Computed values

Compound & Symmetry & Case & Theory & Result \\
\hline
W$_{3}$MoO$_{12}$ & Pm & - & HSE06 & lowest optical phonon at the zone centre (negative if imaginary) -66.04 cm⁻¹ \\
Nb$_{4}$Se$_{5}$STe$_{2}$ & P1 & - & rVV10 & lowest optical phonon at the zone centre (negative if imaginary) 69.15 cm⁻¹ \\
antifluorite lithia & - & - & optB88-vdW & lowest optical phonon at the zone centre (negative if imaginary) 440.0 cm⁻¹ \\
CuLuGe & P6$_{3}$mc & - & PET-MAD-S 1.6 (machine-learned potential) & lowest optical phonon at the zone centre (negative if imaginary) 84.08 cm⁻¹ \\
In$_{3}$AgLa & I4mm & - & BEEF-vdW & lowest optical phonon at the zone centre (negative if imaginary) 43.18 cm⁻¹ \\
LiRhCa$_{2}$N & P4/mmm & - & PET-OMat-S (machine-learned potential) & lowest optical phonon at the zone centre (negative if imaginary) 53.68 cm⁻¹ \\
Ga$_{2}$Cu$_{3}$ScO$_{6}$ & P-3m1 & - & r2SCAN & lowest optical phonon at the zone centre (negative if imaginary) 40.71 cm⁻¹ \\
Al$_{3}$ZnSc$_{2}$ & R-3m & +1.5% biaxial strain in the (0001) plane, other dimensions held & PET-OMat-S (machine-learned potential) & lowest optical phonon at the zone centre (negative if imaginary) 103.8 cm⁻¹ \\
Cd4PbS5 & I4/mmm & - & r2SCAN & lowest optical phonon at the zone centre (negative if imaginary) 36.75 cm⁻¹ \\
TlY$_{2}$CsTe$_{4}$ & P-6m2 & - & LDA & lowest optical phonon at the zone centre (negative if imaginary) 34.29 cm⁻¹ \\
GaRhS & Pmn2$_{1}$ & - & HSE06 & lowest optical phonon at the zone centre (negative if imaginary) 86.39 cm⁻¹ \\
Ag2SiTe3 & P21/c & - & SevenNet-0 (machine-learned potential) & lowest optical phonon at the zone centre (negative if imaginary) 22.24 cm⁻¹ \\
TiLuSbO$_{6}$ & P312 & on the lattice of LuHfSbO6 & PBEsol & lowest optical phonon at the zone centre (negative if imaginary) 76.39 cm⁻¹; mean electronic relative permittivity 5.006; long-wavelength refractive index (mean over directions) 2.237; birefringence (extraordinary less ordinary index) -0.313 \\
Zn$_{3}$MgS$_{2}$Se$_{2}$ & Pm & - & HSE06 & lowest optical phonon at the zone centre (negative if imaginary) 58.91 cm⁻¹ \\
Cd$_{3}$SrO$_{4}$ & Pm-3m & on the lattice of Cd3HgO4 & PBEsol & lowest optical phonon at the zone centre (negative if imaginary) 94.77 cm⁻¹ \\
Ra2ZrSnO6 & Fm-3m & -1% biaxial strain in the (001) plane & PBEsol & lowest optical phonon at the zone centre (negative if imaginary) 93.48 cm⁻¹; mean electronic relative permittivity 4.788; long-wavelength refractive index (mean over directions) 2.188; birefringence (extraordinary less ordinary index) 0.000 \\
BaNb2O6 & C2/m & - & PBEsol & lowest optical phonon at the zone centre (negative if imaginary) 84.38 cm⁻¹; mean electronic relative permittivity 4.224; mean lattice thermal conductivity at 300 K 3.319 W/(m K); mean lattice thermal conductivity at 300 K with a single isotope of each element 3.324 W/(m K); long-wavelength refractive index (mean over directions) 2.055 \\
Y2AuPd & Fm-3m & - & PET-MAD-S 1.6 (machine-learned potential) & lowest optical phonon at the zone centre (negative if imaginary) 55.32 cm⁻¹ \\
PdGeS$_{4}$ & P2/m & at 4 GPa & r2SCAN+rVV10 & lowest optical phonon at the zone centre (negative if imaginary) 128.6 cm⁻¹ \\
Hg2Cd3S4Se & R3m & +3% biaxial strain in the (0001) plane & PET-OMat-S (machine-learned potential) & lowest optical phonon at the zone centre (negative if imaginary) 22.18 cm⁻¹ \\
SnSeS4 & P2/m & at 4 GPa & optB88-vdW & lowest optical phonon at the zone centre (negative if imaginary) 78.13 cm⁻¹ \\
CrB-type scandium monosilicide & - & at 5 GPa & HSEsol & lowest optical phonon at the zone centre (negative if imaginary) 205.7 cm⁻¹ \\
FePTe & P21/c & - & MACE-MPA-0 (machine-learned potential) & lowest optical phonon at the zone centre (negative if imaginary) 86.13 cm⁻¹ \\
Ca4Au2AsP & P2/m & - & PET-OMat-S (machine-learned potential) & lowest optical phonon at the zone centre (negative if imaginary) 30.91 cm⁻¹ \\